DFT results

formula  space group  system  method  remark  result
BaCuSi  P-6m2  (11-20) surface, 12.3 Å film  LDA  -  electronic DOS in a window of about ±0.2 eV centered on the Fermi energy 0.848 states/eV per atom
CoZrHfAs(100)  P21/m  9.9 Å film  HSE06  -  electronic DOS in a window of about ±0.2 eV centered on the Fermi energy 0.503 states/eV per atom
AlAg2Y3(10-10)  P-3m1  17.5 Å film  r2SCAN  -  electronic DOS in a window of about ±0.2 eV centered on the Fermi energy 0.690 states/eV per atom
RhMo2Ta3  -  (010)-oriented slab, about 13 Å thick ({110} on the underlying cubic axes), with Mn for the outermost Mo  r2SCAN  -  electronic DOS in a window of about ±0.2 eV centered on the Fermi energy 0.723 states/eV per atom
WTiO3(100)  C2/m  15.6 Å film  r2SCAN  -  electronic DOS in a window of about ±0.2 eV centered on the Fermi energy 0.485 states/eV per atom
Ti2Se3  R-3c  -  r2SCAN  -  electronic DOS in a window of about ±0.2 eV centered on the Fermi energy 0.592 states/eV per atom
Al6Ti  C2/m  -  WC  -  electronic DOS in a window of about ±0.2 eV centered on the Fermi energy 0.682 states/eV per atom
Nb8Mo  I4/mmm  -  r2SCAN  -  electronic DOS in a window of about ±0.2 eV centered on the Fermi energy 1.295 states/eV per atom
Mg3La  -  (0001) film, about 8 Å thick, with Cd for the outermost La  vdW-DF-cx  doubtful  electronic DOS in a window of about ±0.2 eV centered on the Fermi energy 0.592 states/eV per atom
Zn2Au2CaSr  P-3m1  -  PBEsol  -  electronic DOS in a window of about ±0.2 eV centered on the Fermi energy 0.588 states/eV per atom
Co6BSn2(111)  Fm-3m  17.2 Å film  PBEsol  -  electronic DOS in a window of about ±0.2 eV centered on the Fermi energy 1.162 states/eV per atom; spin polarization near EF -38.54 %; largest atomic spin magnetic moment 0.884 Bohr magnetons
AlW  -  (001)-oriented slab, about 11 Å thick, with Si for the outermost Al  MS-B86bl  doubtful  electronic DOS in a window of about ±0.2 eV centered on the Fermi energy 0.533 states/eV per atom
ZnPd6Si(100)  I4/mmm  4.0 Å film  PBEsol  doubtful  electronic DOS in a window of about ±0.2 eV centered on the Fermi energy 0.581 states/eV per atom
CuAgLaGe2  I-4m2  -  PBEsol  -  electronic DOS in a window of about ±0.2 eV centered on the Fermi energy 0.271 states/eV per atom; GH 52.55 GPa; Young's modulus (Voigt–Reuss–Hill average) 134.0 GPa; elastic tensor component C11 164.5 GPa; elastic tensor component C12 54.79 GPa; elastic tensor component C13 74.65 GPa
Pd4Pt3Hf  Immm  -  PBEsol  -  electronic DOS in a window of about ±0.2 eV centered on the Fermi energy 0.887 states/eV per atom; GH 87.16 GPa; Young's modulus (Voigt–Reuss–Hill average) 231.7 GPa; Poisson's ratio from the Hill-averaged bulk and shear moduli 0.329; longitudinal wave velocity of the polycrystalline aggregate 4.593 km/s; S-wave velocity of the polycrystalline material 2.318 km/s
IrScY(001)  Pnma  8.6 Å film  HSEsol  -  electronic DOS in a window of about ±0.2 eV centered on the Fermi energy 0.746 states/eV per atom
Bi3AsSe2(010)  C2/c  6.9 Å film  PBEsol  doubtful  electronic DOS in a window of about ±0.2 eV centered on the Fermi energy 0.405 states/eV per atom
CuNi2Co2(10-10)  P-3m1  6.4 Å film  HSE06  -  electronic DOS in a window of about ±0.2 eV centered on the Fermi energy 0.283 states/eV per atom; spin polarization near EF -10.55 %; largest atomic spin magnetic moment 2.205 Bohr magnetons
B2 uranium arsenide(110)  -  9.8 Å film  r²SCAN+SOC  -  electronic DOS in a window of about ±0.2 eV centered on the Fermi energy 0.898 states/eV per atom; largest atomic spin magnetic moment 2.704 Bohr magnetons; largest orbital moment magnitude on any atom 1.211 Bohr magnetons
FeZrSb  P63mc  -  HISS  -  electronic DOS in a window of about ±0.2 eV centered on the Fermi energy 0.266 states/eV per atom; spin polarization near EF -31.76 %; largest atomic spin magnetic moment 2.710 Bohr magnetons
AgPtLa2Mg4(110)  Amm2  5.8 Å film  HSE06  -  electronic DOS in a window of about ±0.2 eV centered on the Fermi energy 0.597 states/eV per atom
SnRa2(111)  Fm-3m  4.9 Å film  PBEsol  -  electronic DOS in a window of about ±0.2 eV centered on the Fermi energy 0.919 states/eV per atom
AuCo2Hf2  P4/mbm  -  HLE17  -  electronic DOS in a window of about ±0.2 eV centered on the Fermi energy 0.886 states/eV per atom
ZrPtZn2  F-43m  (110) surface, 8.9 Å film  r2SCAN  -  electronic DOS in a window of about ±0.2 eV centered on the Fermi energy 0.688 states/eV per atom
Al4Ir5Hf(110)  P4/mmm  6.3 Å film  HSE06  -  electronic DOS in a window of about ±0.2 eV centered on the Fermi energy 0.416 states/eV per atom
Ga3Ru2Ca(110)  Cmcm  18.1 Å film  HSE06  -  electronic DOS in a window of about ±0.2 eV centered on the Fermi energy 0.447 states/eV per atom
Pd2Au2Bi  -  (100) film, about 14 Å thick (on the ordered crystal's own axes), with Cu for the outermost Au  WC  -  electronic DOS in a window of about ±0.2 eV centered on the Fermi energy 0.503 states/eV per atom
lanthanum monosilicide  -  (001)-oriented slab, about 12 Å thick, with Y for the outermost La  r2SCAN  -  electronic DOS in a window of about ±0.2 eV centered on the Fermi energy 0.833 states/eV per atom
UAsS(100)  P4/nmm  7.6 Å film  PBEsol  -  electronic DOS in a window of about ±0.2 eV centered on the Fermi energy 2.031 states/eV per atom; spin polarization near EF 78.80 %; largest atomic spin magnetic moment 1.764 Bohr magnetons
TiMo2  -  (110) film, about 11 Å thick, with Ta for the outermost Ti  r2SCAN  doubtful  electronic DOS in a window of about ±0.2 eV centered on the Fermi energy 0.689 states/eV per atom
Ga6ZnCa2(110)  C2/m  15.1 Å film  HSE06  -  electronic DOS in a window of about ±0.2 eV centered on the Fermi energy 0.289 states/eV per atom
Zn2PdTa(110)  P4/mmm  10.1 Å film  r2SCAN  -  electronic DOS in a window of about ±0.2 eV centered on the Fermi energy 0.569 states/eV per atom